{"compound": "sulfur vacancy with an added nitrogen atom near the interface of amorphous HfO2 deposited on monolayer WS2", "system": "1.5 Å inside the WS2 monolayer, measured from interface 1", "method": "HSE06+D3(BJ)", "remark": "one site in one model; not checked against measurements", "binding energy (positive if bound) relative to a free N atom (charge 0 before and after) [eV]": 6.27, "binding energy (positive if bound) relative to a free N atom (charge -1 before and after) [eV]": 7.19, "binding energy (positive if bound) relative to a free N atom (Fermi level at the VBM of monolayer WS2) [eV]": 6.31, "binding energy (positive if bound) relative to a free N atom (Fermi level at mid-gap of monolayer WS2) [eV]": 6.69, "binding energy (positive if bound) relative to a free N atom (Fermi level at the CBM of monolayer WS2) [eV]": 7.19}
{"compound": "N-decorated O vacancy near the interface of amorphous ZrO2 on amorphous SiO2", "system": "distance from interface 1 into the amorphous ZrO2: 0.3 Å", "method": "HISS", "remark": "one site in one model; a lower structure may be missing; the passivant doesn't stay bonded at the defect; includes a wider rearrangement of the stack; an unsure charge correction; not checked against measurements", "binding energy (positive if bound) relative to a free N atom (Fermi level at the VBM of amorphous ZrO2) [eV]": 5.40}